First-principles data

We ran PBE0-D3(BJ)/SMD//B3LYP-D4 on the aqueous cleavage of the Si-O bond of SiF3-OAs(OH)2 (a cluster model of arsenic-doped oxide) by acid hydrolysis with H3O⁺ (1 M etchant, 3 more waters treated explicitly, associative channel) (remark: this method missed its lab check; probably too high, as the hydronium must stay beside the bond) and found that its Gibbs energy of the fourth transition state relative to the separated reactants (Si-O breaks, 25 °C) is 52.7 kJ/mol and its Gibbs energy of the product complex relative to the separated reactants (25 °C) is 31.4 kJ/mol.

When an In atom (bonded to 6 O; 3.28 Å from the defect) at interstitial H (charge -1; as H on metal; nearest metals Ga at 1.5 Å, Ga at 2.6 Å, Ga at 2.9 Å, In at 2.9 Å and In at 3.3 Å) in non-crystalline In-Ga oxide of metal composition In:Ga = 2:1 is calculated with LAK on r²SCAN geometries (remark: such values missed their lab check, which had only other elements; a learned potential made the glass; usually not the lowest form at this charge; includes a lasting rearrangement of the glass), the quadrupole coupling C_Q of ¹¹⁵In is 115 MHz.

When monoclinic (P21/c) Hf0.25Zr0.75O2 with uncompensated vacancies on 4.69% of the O sites (stress-free, one quasi-random Zr24Hf8O61 cell) is calculated with r²SCAN+rVV10, the mean Bader charge of Hf is 2.72 e, the mean Bader charge of Zr is 2.53 e and the mean Bader charge of O is -1.35 e.

We ran LAK ΔSCF on r²SCAN geometries on a Ti atom (bonded to 1 O at 2.00 Å and 6 N at 2.12 to 2.23 Å; bonded to the added O; 2.5 Å into the electrode from the electrode's outer plane that the polarization points away from) at interstitial O (2.6 Å into the electrode from the electrode's outer plane that the polarization points towards) in a stack of orthorhombic-phase Hf0.5Zr0.5O2 with TiN(111) top and bottom electrodes and 5.6 O atoms added per nm² (remark: atoms' shifts narrowly missed their lab check; one small model of the interface; the oxide has a head-to-head domain wall) and found that its core-level Ti 2p3/2 binding energy (from the Fermi level, calibrated to one measured line) is 455.43 eV and its core-level Ti 2p binding-energy shift (relative to the mean line inside the electrode without the defect) is 0.41 eV.

We ran r²SCAN+rVV10 on one Zn atom on free-standing pristine monolayer 1T-PtSe2 (where it lands) (remark: this method missed its lab check) and found that its distance from the sheet's mid-plane is 2.68 Å.

When Cu2As in P4/nmm (r2SCAN structure) is calculated with PBEsol + Boltzmann transport with a constant mean free path (remark: the same calculation in r2SCAN missed its lab check), the apparent carrier density from the size of the mean Hall coefficient at 295 K is 8.17 ×10²² cm⁻³ and the Hall mobility at 295 K per nm of mean free path is 0.747 cm²/(V s).

We ran r²SCAN+rVV10 on the reaction N-H* + Ru(tmm)(CO)3 → N-Ru(CO)3(tmm·H)* (Ru(tmm)(CO)3 = tricarbonyl(trimethylenemethane)ruthenium) at a full inhibitor layer of benzotriazole (bound by benzotriazole + NH2* → C6H4N3* + NH3; 3.4 per nm²), less one molecule per cell, on amorphous Si3N4, surface groups: 4.3 NH2/nm² + 4.3 NH/nm² (1.16 nm² supercell) (remark: not checked against measurements; from a constrained structure, not a true saddle; its edge-sharing tetrahedra may be unusually reactive; one patch of a glass that a learned potential made; the slab has a lower form; the true top may be higher) and found that its transition-state energy (relative to the separated reactants) is 0.68 eV, its activation barrier (from the adsorbed state) is 1.42 eV and its shift of the transition-state energy by the inhibitor (inhibited less uninhibited surface, each at its best site) is 0.31 eV.

We ran DFT (r2SCAN) on the nearest metal to an H on metal at an O vacancy holding one H (charge +1) in amorphous In-Ga-Zn-O (In:Ga:Zn = 1:4:1) (remark: such values missed their lab check; a learned potential made the glass) and found that its size of the quadrupole coupling C_Q of ⁷¹Ga (mean over 5 sites where that is Ga) is 22.6 MHz, its size of the quadrupole coupling C_Q of ⁷¹Ga (lowest of 5 sites where that is Ga) is 19.7 MHz, its size of the quadrupole coupling C_Q of ⁷¹Ga (highest of 5 sites where that is Ga) is 25.8 MHz and its scatter (1σ) of the size of the quadrupole coupling C_Q of ⁷¹Ga (over 5 sites where that is Ga) is 2.9 MHz.

We ran DFT (r2SCAN) on an H atom (of a hydroxyl; nearest O at 1.002 and 1.61 Å; its O has Zn at 1.98 Å (which has 5 O), Zn at 2.05 Å (4 O), In at 2.33 Å (6 O)) at interstitial H (charge +1; as a hydroxyl; nearest metals Zn at 2.2 Å, Zn at 2.4 Å, Zn at 2.5 Å, Ga at 2.5 Å and In at 2.7 Å) in amorphous In-Ga-Zn-O (In:Ga:Zn = 1:1:2) (remark: such values missed their lab check, which had only other elements; a learned potential made the glass) and found that its quadrupole coupling C_Q of ²H is 0.186 MHz and its field-gradient asymmetry η is 0.03.

We ran B3LYP-D4/C-PCM on the 2nd TS for Si-N cleavage with HF2⁻(aq) as the etching species and the Si(OH)3-NHCH3 cluster standing in for SiCN (3 further explicit waters, etchant at 1 mol/L, associative path; at this point: Si-N breaks) and found that its Si-N distance (bond to the leaving group) is 2.581 Å and its magnitude of the imaginary frequency is 45 cm-1.

When the SH⁺ + SiH + 2e⁻ fragmentation channel of gas-phase SiH(SH) under electron impact is calculated with ωB97M-V//ωB97X-D3(BJ) (remark: not checked against measurements), the thermochemical threshold energy at 0 K is 14.25 eV.

We ran DFT (r2SCAN) on an In atom (bonded to 5 O; to 6 O without the defect; 2.77 Å from the defect) at interstitial H (charge +1; as a hydroxyl; nearest metals In at 2.7 Å, In at 2.8 Å, In at 2.8 Å, In at 3.0 Å and In at 3.0 Å) in non-crystalline In-Ga oxide of metal composition In:Ga = 3:1 (remark: not checked against measurements; a learned potential made the glass; includes a lasting rearrangement of the glass; without the cell's charged background, about 0.2 eV higher per unit of positive charge; with the core hole its sign may differ) and found that its initial-state In 1s binding-energy shift (relative to its element's mean in the defect-free film) is 0.31 eV and its initial-state In 1s binding-energy shift (relative to the same atom without the defect) is 0.08 eV.

We ran r²SCAN+rVV10 on rescaled r²SCAN geometries on interstitial S in TiN in Fm-3m (most stable site, S takes a site of N and pushes that atom out, S next to 6 Ti and 6 N, host N displaced off the lattice sites, S taken from S2 gas) (remark: not checked against measurements; the small cell strains the interstitial, raising its energy) and found that its solution energy (without zero-point energy) is 6.67 eV and its solution energy (with zero-point energy from r2SCAN) is 6.72 eV.

We ran DFT-PBEsol on the step along [010] on the (100) surface of Al (aluminum) in Fm-3m (vicinal (401), 8.0 Å terraces, step height 1 ML, no reconstruction, Al site with CN = 6 for r_cut = 3.41 Å) and found that its outward displacement from the bulk site (normal to the vicinal surface) is -0.14 Å and its mean change in its bond lengths from the bulk is -2.5 %.

When polar orthorhombic (Pca21) Hf0.5Zr0.5O2 with La on 12.5% of the cation sites and Ta on 12.5% of the cation sites (stress-free, one quasi-random Hf12Zr12La4Ta4O64 cell, uniform polarization reversal through the tetragonal structure) is calculated with DFT-PBEsol (remark: not checked against measurements; the polar phase is strongly distorted), the switching barrier is 22.1 meV per formula unit, the energy of the reversed state relative to the start, with the dopants left in place is -7.8 meV per formula unit and the spontaneous polarization (half the charge switched along c) is 40.0 μC/cm².

We ran HSE06 on r²SCAN geometries on an In atom (neighbours O at 2.07, 2.13, 2.15, 2.16, 2.24 and 2.37 Å; nearest metal Zn at 2.94 Å; 2.81 Å from the defect) at interstitial H (charge +1; as a hydroxyl; nearest metals In at 2.5 Å, In at 2.6 Å, In at 2.8 Å, Ga at 3.1 Å and In at 3.1 Å) in amorphous In-Ga-Zn-O (In:Ga:Zn = 4:1:1) (remark: such values missed their lab check, which had only other elements; a learned potential made the glass) and found that its quadrupole coupling C_Q of ¹¹⁵In is 242 MHz and its field-gradient asymmetry η is 0.76.

We ran ωB97M-V without VV10//ωB97X-D3(BJ) on gaseous GaBr3(py) (name: tribromo(pyridine)gallium) and found that its dipole moment is 8.67 D.

When the Frank partial of vacancy type in GaP in F-43m (Burgers vector 1/3⟨111⟩, line along ⟨110⟩, fault plane (111), lowest core structure found, dipole array with cores 17 Å apart) is calculated with HSE06 on r²SCAN geometries (remark: this method missed its lab check), the highest filled level above the bulk valence band (over both cores, with a bulk gap of 2.23 eV) is 0.27 eV and the lowest empty level above the bulk valence band (over both cores, with a bulk gap of 2.23 eV) is 1.75 eV.

When an Al-for-Y substitution (AlY) in cubic yttrium(III) oxide in Ia-3 (8a site, CN = 6 (O), d_avg = 2.28 Å) is calculated with DFT (r2SCAN) (remark: this charge state isn't settled), the distance from the Al atom to its nearest neighbour, O (charge -1) is 1.95 Å and the displacement of the Al atom from the lattice site (charge -1) is 0.03 Å.

When bis(ethylbenzene)molybdenum adsorbed on a full inhibitor layer of (dimethylamino)trimethylsilane (bound by SiMe3(NMe2) + H* → SiC3H9* + C2H7N; 2.7 per nm²), less one molecule per cell, on OH-terminated amorphous Al2O3 (7.2 OH nm⁻²) (1.11 nm² supercell) is calculated with transition-state theory on r²SCAN+rVV10 (remark: not checked against measurements; crowded by its periodic images; one patch of a glass that a learned potential made; the slab has a lower form; with estimated vibrations), the Arrhenius activation energy of molecular desorption (250 °C) is 0.84 eV, the log10 of the prefactor of molecular desorption in s⁻¹ (250 °C) is 18.4, the log10 of the rate constant of molecular desorption in s⁻¹ (150 °C) is 8.4, the log10 of the rate constant of molecular desorption in s⁻¹ (250 °C) is 10.4 and the log10 of the rate constant of molecular desorption in s⁻¹ (350 °C) is 11.6.

When an H atom (neighbours Zn at 1.57 Å (which has 2 O), In at 2.08 Å (4 O); nearest O at 2.75 and 2.81 Å) at an O vacancy holding one H (charge 0; as H on metal; the missing O was bonded to 1 In and 2 Zn; nearest metals Zn at 1.8 Å, In at 1.9 Å, Zn at 2.1 Å, Zn at 2.5 Å and Zn at 3.2 Å) in low-density amorphous InGaZnO4 (5.24 g/cm³) is calculated with DFT (r2SCAN) (remark: a learned potential made the glass; this form is never the stable one in HSE06), the net s spin on the atom (in its PAW sphere) is 0.001 electrons.

We ran r²SCAN+rVV10 on rescaled PBEsol geometries on the (5 5 -2) surface of Mo (molybdenum) in Im-3m (stepped surface with (110) terraces, unreconstructed) (remark: not checked against measurements) and found that its surface energy is 3.6 J/m2.

When BCl3 adsorbed on single-layer MoS2 without a substrate (molecular adsorbate, areal density 0.72 nm⁻²) is calculated with r²SCAN+rVV10 (remark: not checked against measurements), the adsorption energy (negative if bound) is -0.36 eV.

When an Er-for-Sb substitution (ErSb) in orthorhombic antimony(III) selenide (Wyckoff position 4c, coordinated by 6 Se at an average distance of 2.95 Å) is calculated with DD-RSH-CAM (remark: a charge may not be stable), the highest stable charge is 2 e and the lowest stable charge is -2 e.